{"compound": "ZB gallium arsenide", "system": "(110)-oriented surface, 14.2 Å thick layer", "method": "DFT-r2SCAN", "EA [eV]": 4.07, "observed": "electron affinity = 4.07 eV (single crystal, (110) face, photoelectric threshold minus gap)"}